Simulation summary

* amorphous phase of HfO2, one Ar atom, most stable site in a single supercell, center 0.94 Å from the nearest unperturbed host atom, shortest guest–host distance d(Ar–O) = 2.66 Å: PBE0-D3(BJ) on r2SCAN+rVV10 geometries (remark: not checked against measurements; a learned potential made the glass; bonds of the glass change) incorporation energy E_inc (free-gas reference, negative means bound) 2.08 eV
* tetragonal Al2Cu (No. 140), Au-for-Al substitution, element-rich limits at μ_i = μ_i(pure element) or where a vacancy formation energy reaches zero, other compounds neglected: r2SCAN (remark: not checked against measurements) dissolution energy of Au from bulk Au (Cu-rich) -0.10 eV, dissolution energy of Au from bulk Au (Al-rich) 0.14 eV
* cubic Ta (No. 229), Cu interstitial defect: RPBE on r2SCAN geometries (remark: not checked against measurements) solution energy of Cu relative to bulk Cu 3.49 eV
* hexagonal TaN (No. 187), B at a vacancy trap on the Ta sublattice, B adjacent to 2 N, counting the cost of creating the vacancy, α-rhombohedral boron as B source, pure Ta as sink for the removed atom: r2SCAN+rVV10 on rescaled r2SCAN geometries (remark: not checked against measurements) energy of solution ΔE_sol (ZPE not included) 5.27 eV
* interstitial Ni impurity in hydrogenated silicon nitride dielectric (amorphous SiN:H, [H] = 20 at.%), charge q = +3, E_F − E_VBM = E_g/2, mean of the per-cell minimum-energy sites: DD-PBE0 on r2SCAN geometries (remark: not checked against measurements; the glass is a bond-switching model; charge or spin leaves the guest in some cells; the guest binds to a flaw of the glass in some cells) formation energy with μ_Ni set to the energy of an isolated Ni atom 1.62 eV
* NiAl (Pm-3m), Mo on Ni's site: RPBE on r2SCAN geometries (remark: not checked against measurements) E_sol(Mo), μ_Mo = E_bulk(Mo), μ_Ni = E_bulk(Ni) 1.78 eV
* amorphous phase of Al2SiO5, one H2 molecule, most stable site in a single supercell, center 2.68 Å from the nearest unperturbed host atom, shortest guest–host distance d(H–O) = 2.50 Å: PBE0-D3(BJ) on r2SCAN+rVV10 geometries (remark: not checked against measurements; a learned potential made the glass) incorporation energy E_inc (free-gas reference, negative means bound) -0.15 eV
* amorphous Nb2O5, one Ar atom, at one cell's lowest site, centred 2.89 Å from the nearest atom of the undisturbed glass, closest contact Ar to O 2.95 Å: r2SCAN on r2SCAN+rVV10 geometries (remark: not checked against measurements; a learned potential made the glass) incorporation energy E_inc (free-gas reference, negative means bound) 0.07 eV